formula  case  method  remark  result
Ag diffusion along the Σ11 [1-10] symmetric tilt boundary with a (113) boundary plane in fcc Rh  -  RPBE  the same calculation in r2SCAN missed its lab check  energy of the substitutional Ag above the most stable state of Ag there 0.00 eV; energy of the pair of substitutional Ag and a vacancy on Rh sites above the most stable state of Ag there 1.11 eV
in-plane Ag diffusion at the Rh(111)/TiN(111) coincidence interface (Ti-terminated TiN)  domain-matched at 16:13 surface unit cells, 13.9° twist, TiN carrying strains of -0.4% and -0.4%  DFT-PBEsol  the same calculation in r2SCAN missed its lab check; an idealized interface  energy of the substitutional Ag above the most stable state of Ag there 0.00 eV